Calculated properties

monoclinic ordered WS0.5Se1.5 (space group No. 12), 2D sheet, 2L by r²SCAN+D3(BJ) → EA 3.92 eV
tetragonal zinc germanium phosphide (ZnGeP2) (space group No. 115), neutral Ge vacancy, periodic cell with 32 atoms by DFT (LDA) → computed HOMO-LUMO energy gap ΔEHL 0.000 eV
zinc-blende InSb (space group F-43m), (110) surface, 11.7 Å film by HSEsol → EA 3.96 eV; vs observed: electron affinity 4.59 eV (single crystal, (110) face, photoelectric threshold minus gap)
(100) rutile germania surface (space group No. 136), 8.9 Å thick layer by DFT-PBEsol → E_vac − E_VBM 8.40 eV
rhombohedral LaNdH6 (space group No. 166) by DFT-PBE → lattice parameter along the a axis 3.866 angstrom, c-axis lattice parameter 18.94 angstrom
(11-20) rhombohedral ordered In0.5Ga0.5N surface (space group No. 160), 5.0 Å thick layer by DFT-PBEsol → γ_surf 1.55 J/m^2
tetragonal Al4Sb2AsP (space group No. 111) by DFT-PBE (remark: doubtful) → static dielectric constant ε0 12.8
(10-10) hexagonal MoGe surface (space group No. 191), 10.9 Å thick layer by revPBE → DOS within ~0.2 eV of EF 0.567 states/eV per atom
orthorhombic ordered Ta0.5Nb0.5Al3 (space group No. 65) by DFT-PBEsol → DOS within ~0.4 eV of EF 0.168 states/eV per atom
orthorhombic CuSn4 (space group No. 68) by MACE-MPA-0 (machine-learned potential) (remark: without LO-TO splitting) → highest Γ-point phonon frequency 136 cm^-1
orthorhombic tantala (Ta2O5) (space group No. 65), (110) surface, 7.3 Å thick layer by DFT (LDA) → E_vac − E_VBM 6.92 eV
trigonal NbWS3Se (space group No. 156), neutral S vacancy (site 3 of 3), (0001)-oriented, in-plane biaxial strain of +2%, supercell size 24 atoms by PBE+D3(BJ) → mean radial shift ⟨Δr⟩ of the defect's first neighbours (negative if inward) -0.020 angstrom, maximum displacement of a host atom from its unrelaxed position 0.051 angstrom